We ran GGA-PBEsol on Ni<sub>2</sub>CoMo<sub>2</sub>Si<sub>4</sub> (space group P3m1, trigonal) and found that its theoretical band gap is 0.0 eV.
We ran r2SCAN+rVV10 on Pb<sub>2</sub>SBr<sub>2</sub> (space group R-3m, rhombohedral) and found that its theoretical band gap is 1.7 eV.
When Ga<sub>4</sub>V<sub>8</sub>BC<sub>3</sub> (space group R3m, rhombohedral) is calculated with v2-sregTM, the theoretical band gap is 0.0 eV.
When vacancy-ordered double perovskite cesium hexabromostannate is calculated with DD-PBE0, the theoretical band gap is 3.7 eV.
When Ti2S3Se (space group Pm) is calculated with N12, the theoretical band gap is 0.0 eV.
We ran M06-2X on CdI2-type silicon disulfide and found that its theoretical band gap is 4.4 eV.
When SnTi<sub>2</sub>BaO<sub>6</sub> (space group P4/mmm, tetragonal) is calculated with HSE, the theoretical band gap is 2.5 eV.
When Zr<sub>2</sub>Hf<sub>2</sub>S<sub>7</sub>Se (space group P3m1, trigonal) (under uniaxial strain of +2% in the [0001] direction) is calculated with HSE06+D3, the theoretical band gap is 1.2 eV.
When NbCoO<sub>3</sub> (space group R-3, rhombohedral) is calculated with rMS-RPBEl (remark: not the ground state), the theoretical band gap is 0.3 eV.
When Bi<sub>2</sub>Mn<sub>3</sub>Sr<sub>2</sub>O<sub>2</sub> (space group I4/mmm, tetragonal) ((100)-layered antiferromagnetic order) is calculated with r²SCAN, the theoretical band gap is 0.0 eV.
We ran HSE on AgNCO (space group R3m, rhombohedral) and found that its theoretical band gap is 3.4 eV.
When Ga<sub>5</sub>N<sub>2</sub>P<sub>2</sub>As (space group Imm2, orthorhombic) (under uniaxial strain of -1% in the [010] direction) is calculated with GGA-PBEsol, the theoretical band gap is 0.3 eV.